Compound  Symmetry  Case  Functional  Remark  Result
Pt₂Ca₃  R-3, #148  -  r2SCAN  -  reflectivity (450 nm) 41 %; reflectivity (550 nm) 44 %; reflectivity (633 nm) 51 %; reflectivity (650 nm) 51 %
ZrTi3C2Sb2  P3m1  -  r2SCAN  -  average Bader charge of Zr 1.57 e; average Bader charge of Ti 1.52 e; average Bader charge of C -2.11 e; average Bader charge of Sb -0.95 e
Pu₃Tl₅O₁₂  P-62m, #189  -  r2SCAN+U  -  μ_0M_s 0.16 T; spin polarisation P(EF) 100 %
C₁₀H₁₇N₃O₄  P2₁, #4  -  HSE06  -  theoretical minimum direct band gap 6.21 eV; theoretical electronic band gap Eg with SOC included 6.19 eV
AgBi2SbTe4  P2/m  -  r2SCAN+rVV10  -  ε2^inter(0.5 eV) 63; ε2^inter(0.75 eV) 19; ε2^inter(1 eV) 16; ε2^inter(1.25 eV) 36; ε2^inter(1.5 eV) 41; ε2^inter(2 eV) 32
Ra2LaCu2CoO7  Pmmm  -  r2SCAN+U  One compound that might be among its lowest competing phases, Ra8Co7O21 (structure by analogy, space group Fdd2, with 72 atoms in its primitive cell), went uncalculated, so the energy above the hull may be too low  hull distance 25 meV/atom
HfFeSi  Pnma  -  r2SCAN  -  Fe spin moment magnitude (with SOC) 2.25 Bohr magnetons; total spin moment M_spin with spin–orbit coupling (SOC) 2.01 μB per formula unit
MnPt6Sn  P4/mmm  -  r2SCAN  -  nearest-neighbour bond length d(Mn–Pt) 2.76 angstrom; closest Pt–Pt contact distance 2.76 angstrom; nearest-neighbour bond length d(Pt–Sn) 2.81 angstrom
SnPd₄Sc  C2/m, #12  119Sn nuclear gamma resonance (NGR) spectrum  r2SCAN  -  tin isomer shift referenced to SnO₂ or CaSnO₃ 1.42 mm/s; quadrupole splitting ΔEQ of Sn -0.40 mm/s; Vzz(Sn) 4.66 ×10²¹ V/m²; electric field gradient asymmetry η at the tin nucleus 0.48
CdPbF₄  P4/mmm, #123  -  r2SCAN  -  Vzz(Pb) -4.59 ×10²¹ V/m²; electric field gradient asymmetry η at the lead nucleus 0.00; Vzz(Cd) 1.51 ×10²¹ V/m²; electric field gradient asymmetry η at the cadmium nucleus 0.00; Vzz(F) -2.60 ×10²¹ V/m²; electric field gradient asymmetry η at the fluorine nucleus 0.64
Zn₃MgY  Cmcm, #63  -  r2SCAN  -  ⟨V_Bader⟩(Y) 16.1 Å^3; ⟨V_Bader⟩(Mg) 8.0 Å^3; ⟨V_Bader⟩(Zn) 24.1 Å^3
AgNa₄At₅  R-3m, #166  -  r2SCAN shifted to the HSE06 gap with spin–orbit coupling  -  long-wavelength index of refraction 2.16; ε∞ 4.67; n at 589 nm 2.36; long-wavelength refractive-index anisotropy 0.019; birefringence at 589 nm 0.031; lowest photon energy with direct absorption coefficient α_dir ≥ 1 μm⁻¹ 2.26 eV